1. HfH₂SeS in C2/m, #12: HSEsol (remark: doubtful: it includes the strain energy of another functional's geometry) energy relative to the composition-weighted average of HfH₂Se₂ and HfH₂S₂ in their C2/m forms 1.937 meV per atom
2. Hf₂H₄Se₃S in Cm, #8: r2SCAN+D3(BJ) (remark: doubtful: the cell and its end members may not have kept one structure) energy relative to the composition-weighted average of HfH₂Se₂ and HfH₂S₂ in their C2/m forms 0.405 meV per atom